Computed values

Within B2GP-PLYP-D3(BJ)//ωB97X-D3(BJ), the gas-phase electron-impact dissociative ionization e + AsFBr → AsF⁺ + Br + 2e (remark: not checked against measurements) is found to have a thermodynamic threshold (T = 0 K) of 11.98 eV.
Within ωB97M-V//ωB97X-D3(BJ), electron-impact dissociative attachment of TiOF$_{2}$ gas forming TiF$_{2}$ and O⁻ (remark: not checked against measurements; unsure, as CCSD(T) disagrees) is found to have a thermodynamic threshold (T = 0 K) of 5.03 eV.